GaAs (F-43m), (111) surface, 19.6 Å slab, with a stepped cut in a cell of 8.02 × 8.02 Å at 60°, on one of the slab's two faces, for the As atom 0.97 Å below the outermost atom; r2SCAN (remark: may depend on the slab's thickness); net Bader charge: -0.61 e; nearest As–Ga separation: 2.439 Å
SiO2 (001) (P42/mnm), rutile structure, 16.0 Å slab, stepped cleavage, 5.92 Å × 5.92 Å surface cell, Si atom 1.50 Å beneath the topmost atom; r2SCAN (remark: may depend on the slab's thickness); net Bader charge: 3.22 e; nearest Si–O separation: 1.606 Å
ZrC (Fm-3m), (111) surface, 16.3 Å slab, with a stepped cut in a cell of 6.66 × 6.66 Å at 60°, for the outermost C atom; r2SCAN (remark: may depend on the slab's thickness; r2SCAN probably overstates the clean faces' magnetism; the clean faces are a reconstruction, which may need heat to form); net Bader charge: -0.92 e
BaF2 (100) (Fm-3m), C1 (fluorite) structure, 15.5 Å slab with a step-terminated cut, 4.38 × 8.76 Å in-plane cell, highest-lying F atom; r2SCAN; net Bader charge: -0.86 e; nearest F–Ba separation: 2.496 Å
PtSi (Pnma), (001) surface, MnP-type structure, axes b < a < c, 17.9 Å slab, cut between atomic planes 0.98 Å apart, with Si outermost on both sides, reconstructed in a cell of 5.61 × 7.22 Å, on one of the slab's two faces, for the Pt atom 1.43 Å below the outermost atom; r2SCAN (remark: in r2SCAN the structure is unstable, or nearly so, even before it's strained); net Bader charge: -1.01 e; nearest Pt–Si separation: 2.398 Å
BaTiO3 (001) (P4mm), tetragonal perovskite structure, 16.5 Å slab, with a stepped cut in a cell of 7.94 × 7.94 Å, on one of the slab's two faces, for the Ti atom 1.78 Å below the outermost atom; r2SCAN (remark: in r2SCAN the structure is unstable, or nearly so, even before it's strained; may depend on the slab's thickness); net Bader charge: 2.26 e; nearest Ti–O separation: 1.771 Å
IrAl3 (P63/mmc), (0001) surface, Na3As-type structure, 15.5 Å slab, with a stepped cut in a cell of 8.53 × 8.53 Å at 60°, on one of the slab's two faces, for the Al atom 1.04 Å below the outermost atom; r2SCAN (remark: r2SCAN probably overstates the clean faces' magnetism; may depend on the slab's thickness); net Bader charge: 0.70 e; minimum Al-Al distance: 2.656 Å